First-principles data

When In4PN3 in P-43m is calculated with PET-OMAD-S (machine-learned potential), the highest zone-center phonon frequency of the computed cell is 488.4 1/cm and the mixing energy relative to InP and InN in the F-43m structure is 115.5 meV atom⁻¹.
When a neutral Y vacancy defect in cubic Laves phase Al2Y (48 atoms per supercell) is calculated with r²SCAN+D3(BJ)-ATM (remark: doubtful: the average over energy may be far from the value at the Fermi level itself, and can even change the other way), the N(E) within ~0.4 eV of E_F is 0.466 states/eV per atom.